When BaZrO3 (I4/mcm) (-1.5% uniaxial strain along [001], other dimensions held) is calculated with DFT-PBEsol, the energy relative to the unstrained cell is 3.573 meV/atom and the uniaxial stress, positive in tension is -5.155 GPa.

When LaH2F (P6/mmm) (+1% uniaxial strain parallel to [11-20]) is calculated with DFT-PBEsol, the energy relative to the unstrained cell is 0.405 meV/atom and the uniaxial stress, positive in tension is 0.975 GPa.

When HfTi3Si4 (Pm) (biaxially strained by +1% in the (001) plane) is calculated with MACE-MPA-0 (machine-learned potential), the energy relative to the unstrained cell is 2.337 meV/atom and the mean in-plane stress, positive in tension is 2.425 GPa.

When high cristobalite (SiO2) ((110) in-plane biaxial strain of +2%, no out-of-plane cell relaxation) is calculated with BKS (force field), the energy relative to the unstrained cell is 15.95 meV/atom and the mean in-plane stress, positive in tension is 7.279 GPa.

We ran DFT-PBE on pyrochlore Lu2Ti2O7 (biaxially strained by -1% in the (001) plane) and found that its energy relative to the unstrained cell is 2.734 meV/atom and its mean in-plane stress, positive in tension is -3.865 GPa.

We ran PET-OMAD-S (machine-learned potential) on Li6ZnO4 (P42/nmc) (biaxially strained by +1.5% in the (001) plane) and found that its energy relative to the unstrained cell is 2.472 meV/atom and its mean in-plane stress, positive in tension is 2.924 GPa.

We ran DFT-r2SCAN on CuAu-I ordered GaInAs2 (biaxially strained by +0.5% in the (001) plane) and found that its energy relative to the unstrained cell is 0.347 meV/atom and its mean in-plane stress, positive in tension is 0.486 GPa.

We ran SevenNet-l3i5+D3(BJ) (machine-learned potential) on HfTi3O8 (Cm) (biaxially strained by +1.2% in the (010) plane) and found that its energy relative to the unstrained cell is 3.414 meV/atom and its mean in-plane stress, positive in tension is 3.519 GPa.